compound; space group; system; functional; result
GaCu2RhSc4; R-3m, rhombohedral; -; r²SCAN+D3(BJ); density of electronic states g(E) within roughly 0.2 eV on either side of the Fermi level 0.581 states/eV per atom
Pd2ZrBaSb2; P-3m1, trigonal; -; PET-OMAD-S (machine-learned potential); "C44 37.71 GPa; polycrystalline Poisson's ratio ν (Hill average) 0.298; polycrystalline longitudinal sound velocity 3.885 km/s; v_t (polycrystal) 2.082 km/s; elastic Debye temperature θ_D 240.7 K"
LiNbCoAl; F-43m; -; HSE06 hybrid DFT; "G_VRH 106.1 GPa; isotropic Young's modulus in the Voigt–Reuss–Hill (VRH) scheme 261.4 GPa; C11 284.0 GPa; C12 101.2 GPa; C44 117.2 GPa; polycrystalline Poisson's ratio ν (Hill average) 0.231"
SnCa2O4; Pbam, orthorhombic; point defect Pt(Sn), on 1 of 4 sublattice sites; DFT (PBEsol); ΔE_sub 3.51 eV